Simulation summary

Compound; Space group; Case; Theory; Remark; γ_surf [J/m²]
AgMn2InTe4; I-42m; (001) surface; r2SCAN+rVV10; -; 0.53
Ti4Mn2InAl(101) surface; P-4m2, no. 115; -; r²SCAN; -; 2.07
Fe2NiPt(103) surface; P4/mmm, no. 123; -; r²SCAN; perhaps lowered by a distortion; 2.19
Sr3Ca5Mn8O24(001) surface; Pmc21, no. 26; -; r²SCAN; -; 1.36
K5NaHg3PbSn2(011) surface; Ama2, no. 40; -; r2SCAN+rVV10; -; 0.38
AsF5; R32; (21-31) surface; r2SCAN+rVV10; -; 0.10
K3BSe3(012) surface; P21/m, no. 11; -; r2SCAN+rVV10; -; 0.28
χ-WCo3(0001) surface; -; -; r²SCAN; -; 2.81
Ac2CoN2; I4/mmm; (110) surface; PBEsol; -; 0.82
CdMnO3; R-3c; (01-15) surface; r2SCAN+U; may be polar; 1.25
Na2RuTaO6(100) surface; P21/c, no. 14; -; r²SCAN; may be polar; 1.19
Ti2Mn2FeAl(100) surface; Cmcm, no. 63; -; r²SCAN; -; 1.99
FeNi3(0001) surface; P63/mmc, no. 194; -; r²SCAN; -; 2.24
Co2Rh(100) surface; Fd-3m, no. 227; -; r²SCAN; -; 2.47
V2P (divanadium phosphide); Amm2, no. 38; (021) slab; r²SCAN; -; 2.17
PoTeSe(001) surface; Pmn21, no. 31; -; r2SCAN+rVV10; -; 0.17